crystal & space group & system & theory & remark & result \\
\hline
trigonal BaSr2Bi2 & P-3m1 & - & r2SCAN meta-GGA & doubtful: two programs disagree under PBEsol & reciprocal of the direction-averaged inverse hole effective mass 0.417 m₀ \\
hexagonal YAlCO & P63mc & - & r2SCAN meta-GGA & - & static k value 17.4 \\
tetragonal Sr4ZnS5 & I4/mmm & - & DFT (PBEsol) & - & elastic-constant Debye temperature TD 329.4 K \\
tetragonal AgAuCuPSe4 & I-4 & - & HSE06 hybrid DFT & doubtful & reciprocal of the direction-averaged inverse hole effective mass 0.249 m₀ \\
trigonal Rh3Cd2Sb & P-3m1 & - & r²SCAN+D3(BJ)-ATM+SOC & - & atomic volume 16.2 Å^3/atom \\
tetragonal MgAg2SnS4 & I-4 & - & DFT (PBEsol) & - & K0 61 GPa \\
tetragonal YLaRu2Sn2 & P4mm & - & DFT-LDA & - & atomic volume 22.8 Å^3/atom \\
rhombohedral Rb2InBiI6 & R3 & at p = 2 GPa & r2SCAN meta-GGA & doubtful; without LO-TO splitting & maximum zone-center phonon frequency (no LO-TO splitting) 126 cm⁻¹ \\